DFT results

When one impact of a neutral 5 eV H atom on clean m-HfO2(-111) (normal incidence, impact parameters 0.80 Å to O (1.2 Å deep) and 1.59 Å to Hf (1.2 Å deep), slab at 0 K, depth measured from the topmost host atom, positive inward) is calculated with r²SCAN molecular dynamics (remark: one trajectory, not a mean), the projectile depth position (t = 0.3 fs) is -2.16 Å, the projectile depth position (t = 2.3 fs) is -1.53 Å, the projectile depth position (t = 4.3 fs) is -0.90 Å, the projectile depth position (t = 6.3 fs) is -0.27 Å, the projectile depth position (t = 8.5 fs) is 0.35 Å and the projectile depth position (t = 11.7 fs) is 1.03 Å.